{"compound": "Fe4Pt5", "space_group": "I4/mmm, no. 139", "method": "DFT (r2SCAN)", "density of states within about 0.2 eV of the Fermi energy [states/eV per atom]": 0.805, "spin polarization near E_F [%]": -55.27, "maximum local spin moment [μB]": 3.340}
{"compound": "Au2AgZn", "space_group": "P4/mmm", "method": "DFT (PBEsol)", "density of states within about 0.2 eV of the Fermi energy [states/eV per atom]": 0.275, "VRH shear modulus G [GPa]": 25.08, "VRH Young's modulus [GPa]": 71.10, "single-crystal elastic constant C11 [GPa]": 162.7, "single-crystal elastic constant C12 [GPa]": 127.3, "single-crystal elastic constant C13 [GPa]": 140.9}
{"compound": "Zr6WPt", "space_group": "I4/mmm, no. 139", "system": "at 3 GPa", "method": "optPBE-vdW", "density of states within about 0.2 eV of the Fermi energy [states/eV per atom]": 1.126}
{"compound": "Pd5Sn", "space_group": "C2/m", "system": "-3% biaxial strain in the (010) plane", "method": "OFR2", "density of states within about 0.2 eV of the Fermi energy [states/eV per atom]": 0.598}
{"compound": "BaYTe2", "space_group": "R-3m, no. 166", "method": "HISS+SOC", "density of states within about 0.2 eV of the Fermi energy [states/eV per atom]": 0.407, "Fermi velocity averaged over the Fermi surface [10⁵ m/s]": 6.268}
{"compound": "ZrTaTiSi6", "space_group": "P2, no. 3", "method": "SCAN", "density of states within about 0.2 eV of the Fermi energy [states/eV per atom]": 0.282}
{"compound": "ordered Hf0.75Ti0.25P", "space_group": "P3m1, no. 156", "method": "r2SCAN+SOC", "density of states within about 0.2 eV of the Fermi energy [states/eV per atom]": 0.283}
{"compound": "Sc3Pd2Ag", "space_group": "P4/mmm, no. 123", "method": "HSE03", "density of states within about 0.2 eV of the Fermi energy [states/eV per atom]": 0.552}
{"compound": "ZrGaAl2", "space_group": "I4/mmm, no. 139", "method": "hybrid DFT (HSE06)", "density of states within about 0.2 eV of the Fermi energy [states/eV per atom]": 0.257, "Fermi velocity averaged over the Fermi surface [10⁵ m/s]": 8.062, "VRH shear modulus G [GPa]": 88.51, "VRH Young's modulus [GPa]": 209.4, "single-crystal elastic constant C11 [GPa]": 198.6, "single-crystal elastic constant C12 [GPa]": 100.8}
{"compound": "TiNbCu3Al", "space_group": "Amm2, no. 38", "system": "lattice parameters set to TiNbRu3Al values", "method": "BEEF-vdW", "density of states within about 0.2 eV of the Fermi energy [states/eV per atom]": 0.942}
{"compound": "Y2NBi", "space_group": "P4/nmm, no. 129", "method": "DFT (PBEsol)", "density of states within about 0.2 eV of the Fermi energy [states/eV per atom]": 0.111}
{"compound": "BaCaZn2Sn2", "space_group": "P-3m1", "method": "vdW-DF3-opt2", "density of states within about 0.2 eV of the Fermi energy [states/eV per atom]": 0.204}
{"compound": "TlP", "space_group": "I4/m, no. 87", "system": "at 1 GPa", "method": "hybrid DFT (HSE06)", "density of states within about 0.2 eV of the Fermi energy [states/eV per atom]": 0.276}
{"compound": "ordered RuCuZn1.5Cd0.5", "space_group": "Fmmm, no. 69", "system": "biaxially strained by +2% in the (001) plane", "method": "r2SCAN+SOC", "density of states within about 0.2 eV of the Fermi energy [states/eV per atom]": 0.412, "E(ε) − E(0) [meV atom⁻¹]": 8.642, "average in-plane normal stress (+ tensile, − compressive) [GPa]": 4.681}
{"compound": "Nb6Cr", "space_group": "C2/m, no. 12", "system": "+1% strain applied along the [100] axis", "method": "DFT (r2SCAN)", "density of states within about 0.2 eV of the Fermi energy [states/eV per atom]": 1.231, "E(ε) − E(0) [meV atom⁻¹]": 0.303, "uniaxial normal stress (compression negative) [GPa]": 0.430}
{"compound": "Ta2Ge3", "space_group": "I4/mmm", "method": "hybrid DFT (HSE06)", "density of states within about 0.2 eV of the Fermi energy [states/eV per atom]": 0.356}
{"compound": "ordered PtSi0.25Ge0.75", "space_group": "Cm, no. 8", "method": "DFT (r2SCAN)", "density of states within about 0.2 eV of the Fermi energy [states/eV per atom]": 0.332}
{"compound": "CoAlGe", "space_group": "P4/nmm, no. 129", "system": "biaxially strained by +2% in the (110) plane", "method": "DFT (LDA)", "density of states within about 0.2 eV of the Fermi energy [states/eV per atom]": 0.548, "spin polarization near E_F [%]": 6.52, "maximum local spin moment [μB]": 0.363}
{"compound": "VRh7", "space_group": "Fm-3m, no. 225", "method": "DFT (LDA)", "density of states within about 0.2 eV of the Fermi energy [states/eV per atom]": 0.919}
{"compound": "rock-salt InSe", "space_group": "Fm-3m", "system": "+1% uniaxial strain along [001]", "method": "DFT (r2SCAN)", "density of states within about 0.2 eV of the Fermi energy [states/eV per atom]": 0.472, "Fermi velocity averaged over the Fermi surface [10⁵ m/s]": 8.580, "E(ε) − E(0) [meV atom⁻¹]": 0.002, "uniaxial normal stress (compression negative) [GPa]": 0.194}
{"compound": "TiZrSnC", "space_group": "P63mc", "method": "DFT (PBEsol)", "density of states within about 0.2 eV of the Fermi energy [states/eV per atom]": 0.440, "VRH shear modulus G [GPa]": 94.16, "VRH Young's modulus [GPa]": 231.4, "single-crystal elastic constant C11 [GPa]": 258.4, "single-crystal elastic constant C12 [GPa]": 70.04, "single-crystal elastic constant C13 [GPa]": 90.17}
{"compound": "Ag2HgPbS2Te2", "space_group": "Fmm2, no. 42", "method": "DFT (LDA)", "density of states within about 0.2 eV of the Fermi energy [states/eV per atom]": 0.337}
{"compound": "BaCuAlSi2", "space_group": "I-4m2, no. 119", "system": "-0.8% strain applied along the [001] axis", "method": "SG4", "density of states within about 0.2 eV of the Fermi energy [states/eV per atom]": 0.223, "E(ε) − E(0) [meV atom⁻¹]": 0.347, "uniaxial normal stress (compression negative) [GPa]": -0.840}
{"compound": "RuPt2", "space_group": "Immm, no. 71", "method": "r2SCAN-L", "density of states within about 0.2 eV of the Fermi energy [states/eV per atom]": 1.661, "Fermi velocity averaged over the Fermi surface [10⁵ m/s]": 3.233}
{"compound": "Rh2AgIn", "space_group": "P4/mmm", "system": "on the lattice of Rh2ZnIn", "method": "hybrid DFT (HSE06)", "density of states within about 0.2 eV of the Fermi energy [states/eV per atom]": 0.486, "Fermi velocity averaged over the Fermi surface [10⁵ m/s]": 6.386}
{"compound": "CaPt2BP", "space_group": "I4mm, no. 107", "method": "DFT (PBEsol)", "density of states within about 0.2 eV of the Fermi energy [states/eV per atom]": 0.436, "polarization-averaged intraband plasma energy [eV]": 3.182, "unscreened plasma energy in the basal plane [eV]": 2.469, "Drude ħω_p (c-axis component) [eV]": 4.264, "(ρλ)_avg over directions [10⁻¹⁶ Ω m²]": 21.05, "in-plane ρ_0 × λ (⊥ c) [10⁻¹⁶ Ω m²]": 32.57}
{"compound": "ScGa3Se2Te4", "space_group": "R3m", "system": "on the lattice of ScSb3Se2Te4", "method": "r2SCAN+rVV10", "density of states within about 0.2 eV of the Fermi energy [states/eV per atom]": 0.341}
{"compound": "CaRhNiSi2", "space_group": "I-4m2", "method": "DFT (PBEsol)", "density of states within about 0.2 eV of the Fermi energy [states/eV per atom]": 0.560, "VRH shear modulus G [GPa]": 62.62, "VRH Young's modulus [GPa]": 160.8, "single-crystal elastic constant C11 [GPa]": 190.7, "single-crystal elastic constant C12 [GPa]": 72.17, "single-crystal elastic constant C13 [GPa]": 99.73}
{"compound": "FrGaTe2", "space_group": "P6_3/mmc, no. 194", "method": "DFT (PBEsol)", "density of states within about 0.2 eV of the Fermi energy [states/eV per atom]": 0.255}
{"compound": "ordered Ba0.5Ca0.5IrN", "space_group": "P-4m2, no. 115", "method": "hybrid DFT (HSE06)", "density of states within about 0.2 eV of the Fermi energy [states/eV per atom]": 0.245}
{"compound": "ZrPt2S2Se4", "space_group": "P3m1, no. 156", "method": "rVV10", "density of states within about 0.2 eV of the Fermi energy [states/eV per atom]": 0.097, "VRH shear modulus G [GPa]": 26.86, "VRH Young's modulus [GPa]": 67.04, "single-crystal elastic constant C11 [GPa]": 139.8, "single-crystal elastic constant C12 [GPa]": 40.65, "single-crystal elastic constant C13 [GPa]": 23.04}
{"compound": "PtCd2", "space_group": "Cmcm, no. 63", "system": "lattice parameters set to PtAg2 values", "method": "DFT (PBEsol)", "density of states within about 0.2 eV of the Fermi energy [states/eV per atom]": 0.302, "polarization-averaged intraband plasma energy [eV]": 7.348, "(ρλ)_avg over directions [10⁻¹⁶ Ω m²]": 9.783}